Computed values

When Sn2HfPtPb2O12 (P2/c, No. 13) is calculated with HSEsol, the computed band gap with spin-orbit coupling is 1.79 eV, the density is 9.38 g/cm³ and the energy above competing phases is 55 meV/atom.